Calculated properties

Crystal & Space group & System & Theory & Remark & Result \\
\hline
single Zr dopant replacing a host atom 5.4 Å under the Cu(100) surface & - & - & rev-vdW-DF2 & this method missed its lab check on pure metals & ΔE$_{sub}$ (Zr from Zr(s), Cu to Cu(s)) 0.30 eV \\
reaction Ni(CH2CHCH2)(Cp)* + H* → Ni(CH2CHCH2)* + CpH* on Ni-terminated δ-Ni2Si(100) (axes b < a < c) precovered with 7.6 H per nm² & - & simulation cell of 1.05 nm² in the surface plane & r²SCAN+rVV10//rev-vdW-DF2 & the same calculation in rev-vdW-DF2 missed its lab check on clean surfaces' barriers; the layer rearranges into a higher form than its reference, and a lower one may exist; an adsorbate's ring lies on the surface, and has nearly left its metal; the barrier may be too low, as DFT didn't follow the whole path; DFT didn't follow the whole path & activation barrier with respect to the separately adsorbed reactants 0.50 eV \\
Nb(CH$_{3}$O)$_{5}$ + HCl → Nb(CH$_{3}$O)$_{4}$Cl + CH$_{3}$OH (gas-phase protonolysis) & - & - & transition-state theory with Eckart tunneling on r²SCAN-D4//ωB97X-D3(BJ) & the same calculation in ωB97M-V missed its lab check on rates; overstated, as the saddle lies below the reactants & base-10 logarithm of the limiting high-pressure rate constant k$_{∞}$ in cm³ molecule⁻¹ s⁻¹ at 100 °C -10.0; base-10 logarithm of the limiting high-pressure rate constant k$_{∞}$ in cm³ molecule⁻¹ s⁻¹ at 200 °C -10.7; base-10 logarithm of the limiting high-pressure rate constant k$_{∞}$ in cm³ molecule⁻¹ s⁻¹ at 300 °C -11.2; base-10 logarithm of the limiting high-pressure rate constant k$_{∞}$ in cm³ molecule⁻¹ s⁻¹ at 400 °C -11.6 \\
wurtzite GaN & P63mc & F on N's site next to Fe on Ga's site, charge +2, Cs symmetry & PBEsol at r²SCAN's lattice & - & F-Fe bond distance at the defect in the 72-site cell with one k-point 2.143 Å \\
amorphous In-Zn-O with In:Zn = 2:1 & - & metal with a share of the trapped electrons at interstitial H (charge -1; with two electrons trapped on metals) & HSE06 ΔSCF on r²SCAN geometries & not checked against measurements; a learned potential made the glass; without the cell's charged background, about 0.2 eV higher per unit of positive charge; most sites may ionize in a larger cell; some sites aren't minima in HSE06; some sites include a lasting rearrangement of the glass; most sites are probably less stable than at charge +1 & Zn 2p ⟨ΔE$_{b}$⟩ over 6 Zn sites (zero at the mean Zn binding energy of the film without defects) -0.14 eV; Zn 2p BE shift vs. the defect-free film's Zn mean (lowest of 6 Zn sites) -0.62 eV; highest zinc 2p binding-energy shift among the 6 sites occupied by zinc, with that element's mean in the defect-free film taken as zero 0.27 eV \\
a free-standing (0001) film of 7 cation layers cut from wurtzite (P63mc) AlN & - & 2×2 cell, with 3 × (OH⁻ added on the positive face and H⁺ added on the negative face), doped with 1 Y for Al per 33 Å² cell, dopants in the outermost cation layer at the polarization's negative face & PBEsol on r²SCAN+rVV10 geometries & not checked against measurements; includes a lasting rearrangement of the host; sensitive to the arrangement of H & doping-induced change in the vacuum level difference (positive polar surface minus negative polar surface) 1.79 eV \\
cubic dysprosium oxide & - & selenium atom occupying an oxygen lattice site (SeO) & DD-RSH-CAM & a further charge may be stable; a charge may not be stable & lowest stable charge state q -2 e \\
gaseous FeCl2(CO)2 & - & name: dicarbonyldichloroiron & CCSD(T)//ωB97X-D3(BJ) & not checked against measurements; a ground state's spin is unsure & adiabatic ionisation potential (AIP) 8.89 eV \\